DFT results

- HfSnPt2S8 [P2/m]: r2SCAN+rVV10 mean S-site bond distance (CN = 3) 2.478 Å
- PdCrS4 [P2/m]: r2SCAN+rVV10 mean S-site bond distance (CN = 3) 2.379 Å
- GaAl2S3 [C2/m]: HSE06+D3 mean S-site bond distance (CN = 3) 2.324 Å
- TiVPtS6 [Cm]: r2SCAN+D3(BJ) mean S-site bond distance (CN = 3) 2.395 Å
- Ti2SnPtS8 [P2/m]: r2SCAN+D3(BJ) mean S-site bond distance (CN = 3) 2.457 Å
- Sn2GeZnS4 [Pm]: r2SCAN+rVV10 mean S-site bond distance (CN = 3) 2.477 Å
- ordered Zr0.5Ti0.5S2 [C2/m]: r2SCAN mean S-site bond distance (CN = 3) 2.490 Å